First-principles data

[LDA] ordered In0.75Ga0.25Te0.5Se0.5, atomically thin sheet (remark: doubtful): ionization potential = 5.76 eV
[PBE] ordered W0.5Mo0.5S2, atomically thin sheet, uniaxial strain of -1.5% in the sheet plane, transverse to the shortest primitive vector: ionization potential = 5.81 eV
[PBE] aluminum indium gallium telluride AlIn4GaTe6, atomically thin sheet (remark: doubtful): ionization potential = 5.34 eV
[PBE] SnSb2Te4, sheet, -1.5% biaxial strain in its plane: ionization potential = 4.75 eV
[rSCAN] zirconium tin sulfide ZrSn3S8, atomically thin sheet: ionization potential = 7.03 eV
[LDA] tungsten telluride WTe2, atomically thin sheet: ionization potential = 4.91 eV
[LDA] GeBiSbTe4, atomically thin sheet, uniaxial strain of +4% in the sheet plane, transverse to the shortest primitive vector: ionization potential = 5.28 eV
[LDA] Sb2Te3, atomically thin sheet, +3% in-plane biaxial strain: ionization potential = 5.36 eV
[PBEsol+SOC] GeSb2Te4, atomically thin sheet, uniaxially strained by +1% along a shortest lattice vector: ionization potential = 4.96 eV
[PBE] Zn2NCl, sheet (remark: doubtful): ionization potential = 4.04 eV
[HSE06] lead oxide PbO, atomically thin sheet: ionization potential = 5.15 eV
[PBE] Ge3Si3P4As2, sheet, +4% biaxial strain in its plane: ionization potential = 5.41 eV
[PBE] ordered SnS0.5Se0.5, atomically thin sheet, at the lattice parameters of Ge2SSe: ionization potential = 4.17 eV
[r2SCAN+D3(BJ)] Zn2PBr, sheet (remark: doubtful): ionization potential = 4.35 eV
[RPBE] MoTe2, sheet: ionization potential = 4.79 eV
[r2SCAN] TlGaSSe, atomically thin sheet (remark: doubtful): ionization potential = 5.24 eV